Task: estimate the r2SCAN result for the Ru_Si substitutional defect at the (103) symmetric [010]-tilt grain boundary in C11b WSi2 (lowest-energy site, one solute atom per 1.00 nm²).
Answer: d_min(Ru-Si) at the Ru solute 2.19 Å, d_min(Ru-W) at the Ru solute 2.76 Å, net Bader charge of the Ru solute -1.40 e and site volume of the Ru solute from Voronoi tessellation 14.1 Å3